Calculated properties

r²SCAN predicts that BiSbF6 (space group No. 6) has an ε_inf of 3.02, a min ω_opt(Γ) of 62 cm⁻¹, a max. Gamma-point phonon frequency (incl. LO/TO splitting) of 574 cm⁻¹ and an average polar-mode frequency ⟨ω⟩ of 107 cm⁻¹.
the Bethe-Salpeter equation (on r2SCAN's bands) gives SiICl (space group No. 11) a lowest singlet exciton binding energy from the Bethe–Salpeter equation of 0.752 eV, an energy of the first bright exciton relative to the lowest singlet exciton of 0.000 meV, a total oscillator strength of the first bright excitonic transition of 0.51 per nm³, an oscillator strength f of the lowest-energy bright exciton, maximized over light polarization of 1.5 per nm³ and a singlet–triplet energy gap ΔE_ST of 102.7 meV.
r²SCAN predicts that TmPt4Al (space group No. 123) (nonmagnetic calculation) has a V/N of 15.9 Å^3/atom.
r2SCAN, averaged at 300 K gives hexagonal La2O3 (space group No. 164) an average effective mass of holes of 2.43 mₑ.
r2SCAN+rVV10 gives GaAl2AsSe3 (space group No. 25) a V/N of 24.2 Å^3/atom.
r2SCAN+rVV10 gives LaSbPo (space group No. 11) a V/N of 32.5 Å^3/atom.
HSE06 gives Ag2HF3 (space group No. 2) a calculated E_g^dir of 2.91 eV.
r2SCAN+rVV10 predicts that SrCaGa6 (space group No. 119) has a calculated density of 5.32 g/cc, a cohesive energy of 3.30 eV atom⁻¹ and a D(E_F) of 0.255 per eV per atom.
r²SCAN predicts that SrBi3 (space group No. 221) has an E_f of -0.48 eV atom⁻¹.
r²SCAN gives SrTlSn (space group No. 186) an electrical resistivity due to phonon scattering at room temperature along the least resistive direction of 36.16 μΩ-cm, a resistivity anisotropy ρ_max/ρ_min of 3.11, an electrical resistivity due to phonon scattering at 77 K, calculated with Ziman's formula and the r2SCAN functional of 15.76 μΩ-cm, a temperature coefficient of the phonon-limited resistivity at room temperature in r2SCAN of 0.337 % per K, an electron transport lifetime τ_tr at room temperature (Drude model, r2SCAN) of 6.1 fs and an unscreened plasma frequency ω_p from the r²SCAN functional of 3.48 eV.
Boltzmann equation in PET-MAD, on a structure that the potential relaxed and DFT didn't gives ZrS3 (space group No. 11) (temperature: 300) a directionally averaged lattice contribution to the thermal conductivity at room temperature (MLFF + BTE) of 11.60 W m-1 K-1, a BTE-calculated κ_latt in the direction of easiest heat flow at room temperature (ML interatomic potential) of 23.56 W m-1 K-1, a lowest directional lattice thermal conductivity at room temperature from the Boltzmann transport equation with a machine-learning interatomic potential of 0.73 W m-1 K-1, a max/min LTC anisotropy at room temperature (MLIP-BTE) of 32.44, an average isotopically pure lattice thermal conductivity at room temperature (BTE, machine-learning potential) of 11.80 W m-1 K-1 and a mean relative phonon linewidth at room temperature (BTE, machine-learning potential) of 1.0 %.
HSE06 predicts that Li2S (space group No. 62) has a calculated bandgap energy of 4.94 eV.
PBEsol predicts that Ca2MgNi3N3 (space group No. 131) has a V/N of 13.4 Å^3/atom.
PBEsol gives BaB2C6 (space group No. 42) a direction-averaged CLTE (PBEsol, full QHA, T = 300 K) of 2.8 ×10⁻⁶ K⁻¹, a magnitude ratio of negative to positive mode contributions to the CTE at room temperature (PBEsol) of 32 % and a mean αK_T from 300 to 1000 K (PBEsol) of 1.15 MPa/K.
r²SCAN predicts that ZnGa (space group No. 62) has a V/N of 16.6 Å^3/atom.
r2SCAN+rVV10 gives NaAgTiF6 (space group P312) a V/N of 13.4 Å^3/atom.